- MnNbAl (P63/mmc, #194), fixed TiNbAl cell: HSEsol calculated bandgap energy 0.00 eV
- YRuCu (Imma, #74), +2% equibiaxial strain in (001), other strain components zero: hybrid DFT (HSE06) calculated bandgap energy 0.00 eV
- BaNbBiO6 (P312, #149): hybrid DFT (HSE06) calculated bandgap energy 2.89 eV
- Sc2InAl3N6 (P-3m1, #164), +1.6% equibiaxial strain in (0001), other strain components zero: hybrid DFT (HSE06) calculated bandgap energy 2.42 eV
- NaAcTe2 (P63/mmc, #194): DD-PBE0 calculated bandgap energy 2.45 eV
- Li2MgCdAs2 (P-4m2, #115), fixed Li2MgCdP2 cell: DFT (r2SCAN) calculated bandgap energy 1.53 eV
- Mo2NbSi2 (P4/mbm, #127): hybrid DFT (HSE06) calculated bandgap energy 0.00 eV
- LiHg2TlSe2S2 (C2): HISS+SOC calculated bandgap energy 1.27 eV
- HfTaRh6 (P4/mmm, #123): hybrid DFT (HSE06) calculated bandgap energy 0.00 eV
- Ca2PtAu (Amm2): rSCAN calculated bandgap energy 0.00 eV
- In5AsSb4 (I-4m2, #119), fixed Ga5AsSb4 cell: DFT-PBEsol calculated bandgap energy 0.36 eV
- AlZr6Sn (P-6m2, #187): MS-B86bl calculated bandgap energy 0.00 eV
- Sc2ZnO4 (R3m), at 8 GPa: hybrid DFT (HSE06) calculated bandgap energy 4.50 eV
- Hf2BC (Amm2, #38): rVV10 calculated bandgap energy 0.00 eV
- Sn4PbGeSi2 (Cm, #8), biaxially strained by +3% in the (001) plane: rev-vdW-DF2 calculated bandgap energy 0.00 eV
- HfPb2GeO8 (Immm, #71): DFT (r2SCAN) calculated bandgap energy 0.83 eV